Computed values

InGaZnO4 (amorphous), O atom (bonded to 3 In and 1 Zn; 3.31 Å from the defect) at an O vacancy (charge +2; the missing O was bonded to 2 In and 1 Zn; nearest metals In at 1.9 Å, In at 2.3 Å, Zn at 2.4 Å, Ga at 3.4 Å and Ga at 3.5 Å) by LAK on r²SCAN geometries (remark: such values missed their lab check; a learned potential made the glass; includes a lasting rearrangement of the glass) -> quadrupole coupling C_Q of ¹⁷O -0.74 MHz